Ta3CrAl2C2 in #156 by DFT-r2SCAN → average chromium spin moment with its induced spin polarisation included 2.31 Bohr magnetons
FeGa2SnO6 in P1 by r2SCAN+U → average iron spin moment with its induced spin polarisation included 4 Bohr magnetons
TlMgCrF6 in #46 by r2SCAN+U → average chromium spin moment with its induced spin polarisation included 3 Bohr magnetons
LiPdF4 in #14 by DFT-r2SCAN → average palladium spin moment with its induced spin polarisation included 1 Bohr magnetons
SrVO3 in P-1 by r2SCAN+U → average vanadium spin moment with its induced spin polarisation included 1 Bohr magnetons
SrEuPBr in #160 by r2SCAN+U → average europium spin moment with its induced spin polarisation included 6.98 Bohr magnetons
RaMnP2O7 in #2 by r2SCAN+U → average manganese spin moment with its induced spin polarisation included 5 Bohr magnetons
NaAc3Co2O9 in #150 by r2SCAN+U → average cobalt spin moment with its induced spin polarisation included 1 Bohr magnetons
NaSrFeF6 in #19 by r2SCAN+U → average iron spin moment with its induced spin polarisation included 5 Bohr magnetons
Ni2CoTeO6 in #146 by r2SCAN+U → average cobalt spin moment with its induced spin polarisation included 3 Bohr magnetons
Sr2BiRuO6 in P21/c by DFT-r2SCAN → average ruthenium spin moment with its induced spin polarisation included 3 Bohr magnetons
Y2CoAl3 in #194 by DFT-r2SCAN → average cobalt spin moment with its induced spin polarisation included 0.89 Bohr magnetons
TiCrSi in #129 by DFT-r2SCAN (remark: With all its spins parallel, the crystal lies 179 meV per spin above this order in r2SCAN, which is far less than in the model. So its spins don't follow the model, and none of these values can be relied on) → average chromium spin moment with its induced spin polarisation included 2.46 Bohr magnetons
CuCo2(PO4)2 in #2 by r2SCAN+U → average copper spin moment with its induced spin polarisation included 1 Bohr magnetons, average cobalt spin moment with its induced spin polarisation included 3 Bohr magnetons
La4GeBi2 in #122 by DFT-r2SCAN → average lanthanum spin moment with its induced spin polarisation included 0.43 Bohr magnetons
MgNiGa4O8 in #160 by r2SCAN+U → average nickel spin moment with its induced spin polarisation included 2 Bohr magnetons
CuGaRhO4 in Imma by r2SCAN+U → average copper spin moment with its induced spin polarisation included 1 Bohr magnetons
FeZrTaO6 in #102 by r2SCAN+U → average iron spin moment with its induced spin polarisation included 5 Bohr magnetons
K2TlFeF6 in #14 by r2SCAN+U → average iron spin moment with its induced spin polarisation included 5 Bohr magnetons
CaZnMn(AsO4)2(OH)·H2O in #1 by r2SCAN+U → average manganese spin moment with its induced spin polarisation included 4 Bohr magnetons
Nb2Mn3Pt in R-3m by DFT-r2SCAN → average manganese spin moment with its induced spin polarisation included 2.69 Bohr magnetons
LaYGaSn in #38 by DFT-r2SCAN → average lanthanum spin moment with its induced spin polarisation included 0.27 Bohr magnetons, average yttrium spin moment with its induced spin polarisation included 0.40 Bohr magnetons
antifluorite Li6CoO4 by r2SCAN+U → average cobalt spin moment with its induced spin polarisation included 3 Bohr magnetons
Zn2MnTe3 in #9 by DFT-r2SCAN → average manganese spin moment with its induced spin polarisation included 4.92 Bohr magnetons